Calculated properties

Ga2MgGeN4 (I-42m) | r2SCAN meta-GGA | mean atomic volume 11.6 A^3/atom
Zn3Ag2Pt (P4/mmm) | HSE06 hybrid DFT | calculated band gap 0.00 eV